A neutral C(i) center in ZrIr2Cu (P4/mmm) (32-atom supercell, elemental reference states) was studied in DFT-PBEsol (remark: doubtful), where its defect formation enthalpy ΔHf equals 0.06 eV.
Within r²SCAN+rVV10, a neutral V(Sb) center (site 5 of 6) in InAl5Sb6 (Pm) (24-atom supercell, elemental reference states) (remark: doubtful: it includes the strain energy of another functional's geometry) is found to have a defect formation enthalpy ΔHf of 3.79 eV.
A neutral As vacancy (site 1 of 2) in In2Al3As4Sb (I-4m2) (30-atom cell, from the pure elements) was studied in DFT-r2SCAN, where its defect formation enthalpy ΔHf equals 3.54 eV.
A neutral V(Ge) center (4-fold site) in Sr2Pt4NiGe3 (P-4m2) (30-atom supercell, elemental reference states) was studied in DFT-HSE06 (remark: doubtful: it includes the strain energy of another functional's geometry), where its defect formation enthalpy ΔHf equals 1.93 eV.
A neutral V(Ni) center in ScNi2Zn (P4/mmm) (32-atom supercell, elemental reference states) was studied in DFT (LDA) (remark: doubtful: it includes the strain energy of another functional's geometry), where its defect formation enthalpy ΔHf equals 1.34 eV.
A neutral W(Ge) center (next to 9 Mo and 1 W) in ordered W0.5Mo4.5Ge3 (C2) (32-atom supercell, elemental reference states) was studied in DFT-r2SCAN, where its defect formation enthalpy ΔHf equals 1.14 eV.
Within vdW-DF3-opt2, a neutral In(i) center in ordered In0.875Al0.125As (R3m) (48-atom supercell, elemental reference states) (remark: doubtful: it includes the strain energy of another functional's geometry) is found to have a defect formation enthalpy ΔHf of 2.52 eV.
A neutral V(Se) center (site 3 of 3) in SrAg2SiSSe3 (P1) (32-atom supercell, elemental reference states) was studied in rVV10 (remark: doubtful: it includes the strain energy of another functional's geometry), where its defect formation enthalpy ΔHf equals 1.58 eV.
Within r²SCAN+SOC, a neutral W(Ti) center (site 3 of 4) in Ti4WAl2C3 (R3m) (40-atom supercell, elemental reference states) (remark: doubtful: it includes the strain energy of another functional's geometry) is found to have a defect formation enthalpy ΔHf of 1.05 eV.
A neutral Va(Pd) center in VPdS2 (P-6m2) (36-atom supercell, elemental reference states) was studied in r²SCAN+SOC (remark: doubtful: it includes the strain energy of another functional's geometry), where its defect formation enthalpy ΔHf equals 0.96 eV.
A neutral Te vacancy (site 3 of 9) in a sheet of Sc2Bi2Sb2Te9 (30-atom cell, from the pure elements) was studied in DFT-HSE06 (remark: doubtful: it includes the strain energy of another functional's geometry), where its defect formation enthalpy ΔHf equals 2.13 eV.
A neutral C(i) center in Ti3Pd5 (Ibam) (supercell of 32 atoms, under palladium-rich conditions) was studied in DFT-r2SCAN, where its defect formation enthalpy ΔHf equals 0.07 eV.